formula; symmetry; system; functional; remark; result
Al(C2H5)F* → AlF* + C2H5* on Al-terminated Ni2Al3(10-11); -; -; rev-vdW-DF2; the barrier may be too low, as DFT didn't follow the whole path; "transition-state Al–C bond length for the bond being broken 2.58 Å; abs(ν_imag) at the TS, rigid slab 38 1/cm; net Bader charge of the adsorbate at the transition state -0.80 e; zero-point energy contribution to the forward activation barrier -0.03 eV"
interstitially incorporated O close to where an amorphous HfO2 film meets a single layer of MoS2; -; 3.7 Å into the amorphous HfO2 from interface 2, bonded to 1 Hf + 1 O at charge +1, bonded to 3 Hf at charge -2; HSE06+D3(BJ); "one site in one model; its depth differs with its charge"; "total spin magnetization in charge state -1 1 Bohr magnetons; nearest-neighbor distance of the O atom, to Hf, charge state -1 2.115 Å; atomic charge of O in the intrinsic atomic orbital basis, charge state -1 -0.68 e; largest Hirshfeld atomic magnetic moment, on O, in charge state -1 0.60 Bohr magnetons"
cubic zirconium(IV) carbide; Fm-3m; platinum impurity atoms dissolved, rich limits set by the pure elements or spontaneous vacancies, ignoring other compounds; RPBE on r2SCAN geometries; the same calculation in r2SCAN missed its lab check; "Q (V_C mechanism, equilibrium, Zr-rich, from the most stable site) 2.92 eV; equilibrium activation energy Q for diffusion via C vacancies in the C-rich limit, measured from its lowest-energy site 3.99 eV"
a bilayer of ZrSSe (S-Zr-Se from the bottom) on SnS2 in AbC AcB stacking; -; sites lettered from the bottom, anions in capitals, strained to a common lattice; rev-vdW-DF2; "not checked against measurements; sensitive to the choice of valence shells"; interlayer distance between facing atomic planes 3.011 Å
bond scission in a free WCl5(OH) molecule to form WCl5 and OH; -; -; CCSD(T)//ωB97X-D3(BJ); "not checked against measurements; some of this molecule's thresholds have a large triples correction"; bond dissociation energy at 0 K 2.88 eV
bare MgO(100) surface with no adsorbates; -; "band of the C-H stretch of CH3 bonded to N (the highest in wavenumber of 3 such; 2 modes per cell) at the reacting site after the step SiMe3(NMe2) → SiMe3* + NMe2*, 1.4 nm² cell"; r2SCAN+rVV10; "such values missed their lab check in r2SCAN+rVV10; the product may have lower forms"; "mean harmonic wavenumber weighted by IR intensity 3032 1/cm; ν_anh (Morse estimate) 2901 1/cm; vibrational wavenumber in the harmonic approximation with hydrogen exchanged for deuterium 2234 1/cm"
(101) surface of α-cristobalite SiO2 with 4.9 Q³ silanols/nm²; -; "band of the bend of OH bonded to C and Hf (the lower in wavenumber of 2 such; one mode per cell) at the reacting site after the step O-HfCl3* + glycol → O-HfCl2(OCH2CH2OH)* + HCl (earlier: HfCl4 binds at O-H and loses Cl as HCl), 1.6 nm² cell"; PBEsol; "such values missed their lab check in r2SCAN+rVV10; another conformer than in r2SCAN+rVV10; the product may have lower forms; less sure, as it couples to atoms that were held"; band position (harmonic approximation) 450 1/cm
gas-phase dissociation CrCp(CO)2(NO) → CrCp(CO)2 + NO; -; -; r2SCAN-D4//ωB97X-D3(BJ); "not checked against measurements; the double hybrid and the other functionals disagree"; bond dissociation energy at 0 K 3.26 eV
hexagonal La2O3; P-3m1; F on O's site next to N on O's site, charge -2, on the O site with 6 La at 2.73 Å and the O site with 4 La at 2.37 to 2.45 Å, atom: F with 6 La at 2.70 to 2.98 Å, 5 O at 2.96 to 3.10 Å and 1 N at 3.11 Å, part of the defect; r2SCAN ΔSCF; "such values missed their lab check, which had only other elements; less sure, as charge may have moved towards the hole"; "F 1s core-level shift with respect to F_O in the +1 charge state -0.50 eV; final-state contribution to the F 1s core-level shift relative to F on the O site in charge state +1 -0.08 eV"
a-InGaZnO (In:Ga:Zn = 3:2:1); -; In atom (bonded to 6 O at 2.14 to 2.27 Å), defect-free, quenched sample 7; LAK on r2SCAN geometries; "such values missed their lab check, which had only other elements; a learned potential made the glass"; ¹¹⁵In C_Q -59 MHz
w-aluminium nitride; -; Zr_Al-Zr_Al, charge +1, spin 1/2, about Cs symmetry, nucleus: Al with 4 N at 1.85 to 1.90 Å, 3.25 Å from the atom with the most spin; r2SCAN on HSE06 geometries; the isotropic part lacks core polarization; "a_iso(²⁷Al) 10.4 MHz; ²⁷Al anisotropic hyperfine constant b (A∥ = a + 2b) 0.86 MHz"
wurtzite GaN; P63mc; Mn on Ga's site next to interstitial H, charge 0, spin 5/2, about C3v symmetry, nucleus: Mn with 1 H at 1.90 Å and 4 N at 2.00 to 2.46 Å, part of the defect and with the most spin; HSE06; not checked against measurements; "⁵⁵Mn quadrupole coupling constant C_Q 125 MHz; EFG asymmetry parameter η 0.00"
rearranged form of bare β-Si3N4(0001); -; one impact of a neutral 25 eV N atom, incident along the normal, on a line that passes 1.78 Å from N 0.8 Å below the top and 0.46 Å from Si 1.9 Å below the top, slab at 0 K; r²SCAN; "not checked against measurements; one trajectory, not a mean"; net energy change after the N impact: relaxed slab with the N plus whatever left it at rest, minus pristine slab plus free N -1.26 eV
adsorbate-free Cu(111); -; "C atom (bonded to 3 H and C; one of 4 alike) of intact adsorbed Hf(NEtMe)4, coverage 0.67 per nm²"; r2SCAN ΔSCF on r2SCAN+rVV10 geometries; "its lab check passed, but had no case like this; the hole is probably overscreened in this small cell; a charge-transfer final state, so the main line may lie higher"; BE(C 1s) relative to the Fermi edge with single-line experimental calibration 285.71 eV
a Si dangling bond (backed by two O and one Si) with added S near the interface of SiO2 on Si(001) (model 2); -; 0.9 Å into the amorphous SiO2 from interface 1; HSE06; "one site in one model; the passivant also bonds to other atoms; its rebonding leaves an atom further out short of a bond; this method missed its lab check"; isotropic Si-29 hyperfine coupling constant of the atom with the largest spin density, charge state 0 -199.0 MHz
amorphous Ga-Zn oxide (Ga:Zn = 1:2); -; "Zn atom (bonded to 4 O; 3.79 Å from the defect) at an O vacancy holding two H (charge +2; as one H on metal and a hydroxyl; the missing O was bonded to 2 Ga and 1 Zn; nearest metals Ga at 1.9 Å, Ga at 1.9 Å, Ga at 2.9 Å, Zn at 3.0 Å and Zn at 3.3 Å)"; HSE06 on r2SCAN geometries; "such values missed their lab check; a learned potential made the glass; the sign means little, as η is near 1"; C_Q(⁶⁷Zn) -16.8 MHz
O diffusion along the coincidence interface between Ru (0001) and the Ti-terminated (111) face of TiN; -; matched at 16:13 surface cells, rotated by 13.9°, TiN strained by 0.3% and 0.3%; RPBE; "the same calculation in r2SCAN missed its lab check; an idealized interface"; solute segregation energy from the preferred site in bulk ruthenium (negative for binding) -3.43 eV
quartz-type germanium(IV) oxide; -; Mg_Ge, charge -1, spin 1/2, about C2 symmetry, nucleus: O with 2 Ge at 1.74 to 1.75 Å, 2.93 Å from the atom with the most spin, mean of 2 alike; r2SCAN on HSE06 geometries; in a test radical the isotropic part was over 25% off the all-electron value; "isotropic part of the ¹⁷O hyperfine tensor -0.14 MHz; uniaxial hyperfine constant b of the oxygen-17 nucleus (A∥ = a + 2b) -4.13 MHz"
zincblende boron monophosphide; -; Ta_B, neutral, 2 unpaired electrons; HSE06 (partly with r2SCAN force constants) + T-matrix; "not checked against measurements; leaves out scattering by the defect's spin or reorientation; from a small supercell, whose images affect the defect strongly"; lowest resonant phonon-scattering frequency, sharp or broad, from the scattering phase shifts 2.4 THz
interstitial N near the interface of SiO2 on Si3N4; -; 1.7 Å into the amorphous SiO2 from interface 1, bonded to 3 Si at charge +1, bonded to 2 Si at charge -3; HSE06; "one site in one model; one charge is only metastable; includes a wider rearrangement of the stack; the defect moves or rebonds away from this site; not converged with the cell's size; this method missed its lab check"; "vertical transition level relative to the a-Si3N4 valence band maximum, q = +1 → 0 1.29 eV; ionic relaxation energy in charge state 0 after a vertical transition from charge state +1 1.40 eV; configuration-coordinate difference ΔQ between the +1 and 0 charge states 2.0 amu^½ Å"
Si(111) with a monolayer of Br (one on each outermost Si atom); -; etch step (*Si)3SiBr + H2O(g) + H2O(g) → (*Si)3Si(OH) + HBr(g) + H2O(g) (H2O replacing Br, with a second H2O as the proton's relay), 1.15 nm² cell; HSE06-D3(BJ)//r2SCAN+rVV10 with a CCSD(T) cluster correction; r2SCAN+rVV10 missed its lab check on barriers; "activation energy from the adsorbed state 1.81 eV; transition-state energy relative to the separated reactants 1.36 eV; reverse barrier from the adsorbed products 1.77 eV"
adsorbate-free Mo(110); -; "N atom (bonded to 2 C and Ta, and to Mo of the surface; one of 2 alike) of intact adsorbed Ta(NtBu)(NEt2)3, coverage 0.65 per nm²"; RPBE ΔSCF on r2SCAN+rVV10 geometries; its lab check passed, but had no case like this; BE(N 1s) relative to the Fermi edge with single-line experimental calibration 398.25 eV
monoclinic zirconium(IV) oxide; -; Al_Zr-Sc_Zr, charge -1, spin 1/2, about C1 symmetry, nucleus: Zr with 7 O at 2.06 to 2.31 Å, 4.01 Å from the atom with the most spin; PBEsol on HSE06 geometries; "this charge is never the stable one; the isotropic part lacks core polarization"; ⁹¹Zr anisotropic hyperfine coupling constant b (A∥ = a + 2b) -0.23 MHz
amorphous oxide of In and Ga in the atomic ratio 1:1; -; "In atom (bonded to 5 O; 2.99 Å from the defect) at an O vacancy holding two H (charge +2; as one H on metal and a hydroxyl; the missing O was bonded to 2 In and 2 Ga; nearest metals Ga at 2.0 Å, In at 2.3 Å, Ga at 2.3 Å, In at 3.0 Å and In at 3.3 Å)"; LAK on r2SCAN geometries; "such values missed their lab check, which had only other elements; a learned potential made the glass; the sign means little, as η is near 1"; ¹¹⁵In C_Q 239 MHz
cubic trimolybdenum silicide; Pm-3n; Cr3Si-type structure, in tension along [110], other stresses relaxed; PBEsol; "not checked against measurements; in r2SCAN an instability sets in before the peak"; engineering strain at the peak of the tensile stress–strain curve 25 %
borophosphosilicate glass (BPSG) with 3 B and 2 P atoms per 14 Si atoms (Si28B6P4O75 cell); -; reaction P-O + HBr → P-Br + H-O of one molecule with one P-O bond, at one 1.56 Å bond picked as typical, with the attacked P bonded to 4 O, and the leaving O to 1 P and 1 Si at an angle of 138° to the bond; rev-vdW-DF2 on r2SCAN+rVV10 geometries; "the same calculation in r2SCAN+rVV10 missed its lab check on reaction energies; the glass is a bond-switching model"; reaction energy relative to the gas-phase molecule and the pristine glass (negative = exothermic) 0.77 eV
cubic ordered Ga0.25Al0.75P; P-43m; Ca_Al, an ordered alloy, in the growth that favours it most, with chemical potentials relative to the elements of -2.4 eV for Ca and -1.25 eV for Al; r2SCAN with HSE06 band edges; "not converged with the cell's size; not checked against measurements"; "charge-state -1 formation energy (E_F at the VB maximum) 3.49 eV; formation energy (E_F = E_g/2) 2.33 eV"
third transition state (TS3) in the aqueous cleavage of the Si-Si bond of SiH2F-SiH3, a cluster model of silicon, by NH2O⁻; -; "3 further explicit waters, etchant at 1 mol/L, associative path; at this point: Si-Si breaks"; B3LYP-D4/C-PCM; -; "length of the Si–Si bond to the leaving group 2.988 Å; modulus of the imaginary frequency ω_i 132 1/cm"
cubic ordered AlSb0.125As0.875; F-43m; Ni_Al, an ordered alloy, on the 16e site with 3 As + 1 Sb neighbours at a mean 2.49 Å; G0W0@r2SCAN + r2SCAN relaxation energies; "less sure for a partly filled d or f shell; not converged with the cell's size; not checked against measurements"; charge-state transition level (+/0) referenced to the VBM 0.34 eV
gaseous [LiF]2; -; name: lithium fluoride dimer; binary-encounter-Bethe (BEB) theory on G0W0 levels//ωB97X-D3(BJ); this method missed its lab check; peak electron-impact total ionization cross section (TICS) 5.45 Å²
cubic zirconium(III) nitride; Fm-3m; vacancy-assisted Hf migration, on Zr's site, paired with a vacancy of Zr; PBEsol on r2SCAN geometries; the same calculation in r2SCAN missed its lab check; E_a for diffusion at constant c_v 4.64 eV
interfacial Mg in the Ir(111)/Ti-TiN(111) coincidence interface (Ti-terminated TiN); -; one solute atom per 1.02 nm², matched at 16:13 surface cells, rotated by 13.9°, TiN strained by 0.8% and 0.8%; PBEsol; "the same calculation in r2SCAN missed its lab check; an idealized interface, with no sites tried inside the TiN; the conductor would break within itself first"; solute-induced change in the work of separation per solute atom in the Rice-Wang model, solute on the TiN side after fracture (negative = embrittling) 0.36 eV